First-principles data

With transition-state theory on ωB97M-V//r²SCAN+rVV10, we obtain for the etch step *HfF5 + HCl(g) → *HfF5-Cl + H (on 1 O) (HCl splitting its H-Cl bond) on a-HfO₂ with 6.7 F/nm² (at a site where one Hf atom starts bonded to F at 1.89, F at 2.06, F at 2.09, F at 2.15, F at 2.16, O at 1.96 Å, 1.19 nm² cell) (remark: not checked against measurements; one patch of a glass that a learned potential made; one site of one small amorphous model; the surface is metastable, as it has a lower form) a common logarithm of the reaction frequency per free site in s⁻¹ at 25 °C, gas supplied at 1 Torr of 2.1, a common logarithm of the reaction frequency per free site in s⁻¹ at 250 °C, gas supplied at 1 Torr of 2.2, a common logarithm of the reaction frequency per free site in s⁻¹ at 600 °C, gas supplied at 1 Torr of 2.3, a log10 of the rate coefficient in s⁻¹ for crossing the activation barrier from the adsorbed state, 25 °C of 6.1, a log10 of the rate coefficient in s⁻¹ for crossing the activation barrier from the adsorbed state, 250 °C of 8.4 and a log10 of the rate coefficient in s⁻¹ for crossing the activation barrier from the adsorbed state, 600 °C of 9.6. Calculations on wurtzite MgO with 2 Be for Mg in 16 formula units (one quasi-random cell, stress-free, space group P2/m) with HSE06 on r²SCAN+rVV10 geometries (remark: not checked against measurements; the wurtzite cell's phonons weren't tested) yield a calculated bandgap of 4.96 eV.